Simulation summary

1. SrTa2Sb2O9 (I4/mmm), (105) surface: r2SCAN E_vac − E_VBM 6.4 eV
2. M'-type yttrium tantalate: r2SCAN density 7.53 g/cm³, energy above the convex hull of competing phases -67 meV per atom, crystal binding energy relative to isolated atoms 7.47 eV per atom; vs lab value: YTaO4 (M' monoclinic, P2/c): density = 7.55 g/cm³ (lightly doped phosphor)
3. AgMg2InS4 (010) (Cm): r2SCAN+rVV10 surface formation energy 0.6 J/m2
4. HgGaSbTe (R3m): Boltzmann equation in r2SCAN+rVV10 (remark: without scattering by electrons) r2SCAN Boltzmann-transport lattice thermal conductivity anisotropy (highest/lowest direction) at room temperature 1.80, smallest principal value of the lattice thermal conductivity tensor at room temperature from the Boltzmann transport equation with r²SCAN 1.23 W/m·K, orientation-averaged phonon thermal conductivity at room temperature from r²SCAN Boltzmann transport calculations 1.88 W/m·K, average lattice thermal conductivity at room temperature for a grain size of 50 nm (r2SCAN+rVV10) 1.3 W/m·K